Calculated properties

Pinacolborane adsorbed on clean Ru(0001) (cell footprint 1.01 nm²) was studied in r²SCAN+rVV10, where its d_min(H_molecule–Ru_surface) equals 2.18 angstrom and its net Bader charge on the adsorbed molecule equals -0.03 e.